At the r2SCAN+D3(BJ) level, AsBiSe2Te [R3m] shows a crystal density of 6.870 g/cm3, an avg. NN distance r_NN of 2.839 Å, a cell parameter a of 4.033 Å, a c-axis lattice parameter of 29.32 Å and a mean bond length between the Bi site and its 6 nearest neighbours of 3.030 Å.

In the lab, NiSi2 (C1 (CaF2 type), Fm-3m) shows a density of 4.84 g/cm³. According to GGA-PBE, NiSi2 (nickel disilicide) [I4/mmm] has a crystal density of 4.928 g/cm3, an avg. NN distance r_NN of 2.337 Å, a cell parameter a of 3.317 Å, a c-axis lattice parameter of 7.036 Å and a shortest interatomic distance involving Ni of 2.337 Å.

According to GGA-PBE, Heusler SnNi2V [Fm-3m] (remark: doubtful) has a crystal density of 8.626 g/cm3.

According to GGA-PBE, MgZrO3 [I4/mcm] has a crystal density of 4.304 g/cm3, an avg. NN distance r_NN of 2.118 Å, a cell parameter a of 5.614 Å, a c-axis lattice parameter of 8.005 Å and a mean bond length between the Mg site and its 8 nearest neighbours of 2.589 Å.

At the GGA-PBEsol level, NbSnSr2O6 [P4/mmm] shows a crystal density of 5.991 g/cm3, an avg. NN distance r_NN of 2.186 Å, a cell parameter a of 4.052 Å, a c-axis lattice parameter of 8.150 Å and a mean bond length between the Sn site and its 6 nearest neighbours of 2.043 Å.

According to GGA-PBE, Al2NiTi [I4/mmm] has a crystal density of 4.694 g/cm3, an avg. NN distance r_NN of 2.642 Å, a cell parameter a of 4.318 Å, a c-axis lattice parameter of 6.091 Å and a mean bond length between the Ni site and its 14 nearest neighbours of 2.817 Å.

Experiment gives ZrOS (phase not stated) at ambient pressure a density of 4.87 g/cm³. According to GGA-PBEsol, ZrOS (zirconium oxysulfide) [P-4m2] (at 10 GPa) has a crystal density of 5.038 g/cm3, an avg. NN distance r_NN of 2.240 Å, a shortest center-to-vertex distance in the Zr coordination polyhedron of 2.152 Å, a largest Zr–ligand distance in the first coordination shell of 2.328 Å and a volume strain ε_V of -19.17 %.

According to GGA-PBEsol, ordered Hf0.5Zr0.5C [R-3m] has a crystal density of 9.761 g/cm3, an avg. NN distance r_NN of 2.317 Å, a cell parameter a of 3.282 Å, a c-axis lattice parameter of 16.07 Å and a mean bond length between the Zr site and its 6 nearest neighbours of 2.328 Å.